According to rev-vdW-DF2, the dissociation step *SiI₂N(CH₃)₂ → *N(CH₃)₂ + *SiI₂ on the (0001) facet of Ti₅Si₃ terminated by both Si and Ti (remark: the program warned about an electronic state) has a nitrogen-silicon distance in the activated complex (bond being broken) of 3.05 angstrom, a transition-state imaginary-mode wavenumber with immobile slab atoms, sign dropped of 103 1/cm, a Q_ads^TS (Bader, net) of -1.22 e and a ZPE(TS) − ZPE(reactant state) of -0.07 eV.
At the rev-vdW-DF2 level, adsorbed SiH₂N(CH₃)₂ splitting into adsorbed N(CH₃)₂ and SiH₂ on tetragonal MoSi₂(110) with Mo/Si termination shows a nitrogen-silicon distance in the activated complex (bond being broken) of 2.63 angstrom, a transition-state imaginary-mode wavenumber with immobile slab atoms, sign dropped of 94 1/cm, a Q_ads^TS (Bader, net) of -0.85 e and a ZPE(TS) − ZPE(reactant state) of -0.08 eV.